Calculated properties

compound, symmetry, system, method, remark, result, experimental value
FePt (iron platinum), "Pm-3m, No. 221", -, DFT (PBEsol), not the ground state, density of states within about 0.2 eV of the Fermi level 1.397 states/eV per atom; mean Fermi velocity 3.155 10⁵ m/s; spin polarisation near the Fermi level -80.64 %; largest spin moment on one atom 2.938 μB, "FePt (CuAuI type, P4/mmm): ordered moment = 2.8 μB (for Fe, 300 K, ordered, moment parallel to c, neutron diffraction)"
W2ZrS6, "P3m1, No. 156", -, rSCAN, doubtful, density of states within about 0.2 eV of the Fermi level 0.121 states/eV per atom, -
Fe3CoPdNi, "P4mm, No. 99", -, DFT (PBEsol), -, density of states within about 0.2 eV of the Fermi level 1.116 states/eV per atom; spin polarisation near the Fermi level -73.10 %; largest spin moment on one atom 2.929 μB, -
ordered Ta0.5Nb0.5C, "P-6m2, No. 187", -, DFT (PBE), -, density of states within about 0.2 eV of the Fermi level 0.450 states/eV per atom; mean Fermi velocity 5.921 10⁵ m/s, -
zinc-blende Sn0.5Ge0.5, -, -, DFT (PBEsol), -, density of states within about 0.2 eV of the Fermi level 0.046 states/eV per atom; energy relative to the P3m1 structure -51.54 meV/atom, -
Ta4N5, "I4/m, No. 87", "(110) biaxial strain, ε = -2%", DFT (PBE), -, density of states within about 0.2 eV of the Fermi level 0.166 states/eV per atom, -
AuAl2Bi2, C2/c, "+1% uniaxial strain along [001], other dimensions held", DFT (PBE), -, density of states within about 0.2 eV of the Fermi level 0.361 states/eV per atom, -
ZnPb3, Fm-3m, -, DFT-LDA, -, density of states within about 0.2 eV of the Fermi level 0.417 states/eV per atom; mean Fermi velocity 11.88 10⁵ m/s, -
HfZr2N3, "Immm, No. 71", "(100) biaxial strain, ε = +2%", optB88-vdW, -, density of states within about 0.2 eV of the Fermi level 0.328 states/eV per atom, -
ordered Ge1.5Si0.5C, "P3m1, No. 156", at 8 gigapascals, WC, -, density of states within about 0.2 eV of the Fermi level 0.233 states/eV per atom, -
PtCo2Al6, "P4/mmm, No. 123", at 4 gigapascals, DFT (PBEsol), -, density of states within about 0.2 eV of the Fermi level 0.497 states/eV per atom, -
GeMoS2Se2, Cm, -, rev-vdW-DF2, -, density of states within about 0.2 eV of the Fermi level 0.381 states/eV per atom, -
L12 AuCu3, Pm-3m, -, PW91, -, density of states within about 0.2 eV of the Fermi level 0.303 states/eV per atom; mean Fermi velocity 8.957 10⁵ m/s, -
PdCoOS, "R3m, No. 160", -, r2SCAN meta-GGA, doubtful, density of states within about 0.2 eV of the Fermi level 0.229 states/eV per atom, -
Ta3Ga2, "P4/mbm, No. 127", -, DFT (PBE), -, density of states within about 0.2 eV of the Fermi level 0.324 states/eV per atom, -
In2O2Te, I4/mmm, on the lattice of Bi2O2Te, DFT (PBEsol), -, density of states within about 0.2 eV of the Fermi level 0.457 states/eV per atom, -